First-principles data

Formula; Symmetry; Theory; Remark; Hole mass (harmonic mean over directions) [m_e]
Sn2LaCsO6; No. 123; rSCAN; doubtful; 2.176